Computed values

bare (110) surface of In0.5Ga0.5As, etch step CHF3(g) → CHF2 (on 1 As) + F (on 1 Ga) (CHF3 breaking its C-F bond), 1.46 nm² cell / r2SCAN+rVV10 (remark: not checked against measurements; the alloy is an ordered stand-in) / ΔE‡ relative to the adsorbed reactants 1.13 eV / ETS (relative to separated reactants) 0.82 eV / reverse barrier 1.54 eV / largest energy rise from any state to a later one on the reaction profile (overall barrier) 1.13 eV
α-cristobalite SiO2(101) with 4.9 single silanols per nm², reaction O-Ta(NMe2)4* + O3 → O-Ta(NMe2)3(NMeCH2-OOOH)* (oxidant's insertion; following O-H* + Ta(NMe2)5 → O-Ta(NMe2)4* + HNMe2; the grafted Ta is bonded to one O of the surface), 1.63 nm² cell / rev-vdW-DF2//r2SCAN+rVV10 (remark: not checked against measurements; a higher saddle may lie on the way; a spin crossing wasn't calculated; an electron probably moves on adsorption; its electronic state is in doubt; one determinant describes ozone poorly; the surface has already gained unpaired spins) / Ea,fwd, largest local-minimum-to-saddle rise 0.42 eV
hydroxylated m-HfO2(001) surface with 7.6 nm⁻² of bridging OH, reaction O-H* + SiH3(NiPr2) → O-SiH3* + HNiPr2 (first ligand exchange), 1.06 nm² cell / HSE06-D3(BJ)//r2SCAN+rVV10 (remark: r2SCAN+rVV10 missed its lab check on barriers; other bonds change too) / activation energy from an intermediate 0.25 eV / energy of the transition state with respect to the infinitely separated reactants -1.14 eV / reverse activation energy relative to the adsorbed products 0.64 eV / largest energy rise from any state to any later state along the reaction coordinate, including product desorption 0.86 eV
otherwise uncovered (110) surface of AlSb, reaction AsH3(g) + CH3* → AsH2* + CH4(g) (exchange with a surface group; the molecule's H atom bonds to the surface group's C atom, and the rest of the molecule stays on the surface) at a surface Al atom, a neighbouring Sb bears H, 1.61 nm² cell / HSE06-D3(BJ)//r2SCAN+rVV10 (remark: not checked against measurements) / forward reaction barrier from the adsorbed state 1.03 eV / TS energy vs. separated reactants -0.07 eV / reverse activation energy from the adsorbed products 1.14 eV
Ge(111) surface with each topmost Ge atom bonded to one H atom, etch step (*Ge)GeF3 → *GeF + GeF2(g) (GeF2 leaving), 1.25 nm² cell / HSE06-D3(BJ)//r2SCAN+rVV10 with a ωB97M-V cluster correction (remark: r2SCAN+rVV10 missed its lab check on barriers) / Ea 1.15 eV / overall activation barrier including desorption (largest uphill energy difference from any state to a later one) 1.15 eV
bare Rh(111) facet, reaction MoCl4* → MoCl3* + Cl* (further dissociation; following MoCl5 → MoCl4* + Cl*; the grafted Mo is bonded to three Rh of the surface), 0.99 nm² cell / RPBE//r2SCAN+rVV10 (remark: not checked against measurements; its electronic state is in doubt; r2SCAN+rVV10's magnetism here may be an artefact) / Ea 0.25 eV / reverse barrier 0.03 eV
otherwise uncovered (110) surface of InAs, reaction In(CH3)2* → InCH3* + CH3* (decomposition of an adsorbed fragment; the group's CH3 moves to a surface In atom that is three or more bonds from its site, and its In atom bonds to a surface In atom that is bonded to its site) at two bonded surface atoms (In-CH3 and As-In(CH3)2), 1.57 nm² cell / ωB97M-V//r2SCAN+rVV10 (remark: r2SCAN+rVV10 missed its lab check on barriers) / Ea 0.75 eV / reverse barrier 0.17 eV
(110) facet of MgF2, ligand transfer F* + SnCl4 → Cl* + SnFCl3, which hands Cl to a top Mg atom (originally bonded to 5 F), 1.58 nm² cell / ωB97M-V//r2SCAN+rVV10 (remark: r2SCAN+rVV10 missed its lab check on barriers; a higher saddle may lie on the way; a lower path may exist; the saddle may be that of another motion) / intrinsic barrier from the adsorbed state 0.65 eV / ETS relative to the separated reactants -0.64 eV / reverse activation energy from the adsorbed products 0.28 eV
Si(111) surface with each topmost Si atom bonded to one H atom, etch step (*Si)GeF3 → *SiF + GeF2(g) (GeF2 leaving), 1.15 nm² cell / RPBE//r2SCAN+rVV10 (remark: r2SCAN+rVV10 missed its lab check on barriers) / Ea 1.02 eV
(01-12) facet of InF3, ligand transfer F* + TiCl4 → Cl* + TiFCl3, which hands Cl to a top In atom (originally bonded to 6 F; already with 2 Cl in place of as many F), 1.17 nm² cell / HSE06-D3(BJ)//r2SCAN+rVV10 (remark: r2SCAN+rVV10 missed its lab check on barriers; a lower path may exist; no saddle was found; the ligand ends on another atom) / intrinsic barrier from the adsorbed state 1.54 eV
adsorbate-free zinc-blende ZnS(110) surface, etch step SOCl2(g) → Cl (on 1 Zn) + SOCl (on 1 S) (SOCl2 breaking its S-Cl bond), 1.22 nm² cell / r2SCAN+rVV10 (remark: not checked against measurements; the saddle may be that of another motion) / intrinsic barrier from the adsorbed state 0.31 eV / ETS relative to the separated reactants -0.43 eV / reverse barrier 0.09 eV / effective activation energy Ea,eff (largest uphill climb from any state to a later one) 0.31 eV
bare Cu(111) facet, reaction H2O → OH* + H* (dissociative adsorption), 0.88 nm² cell / r2SCAN+rVV10 (remark: this method missed its lab check on barriers) / forward reaction barrier from the adsorbed state 1.19 eV / TS energy vs. separated reactants 0.76 eV / reverse barrier 1.33 eV / maximum uphill energy along the reaction pathway, from any state to any later one 1.19 eV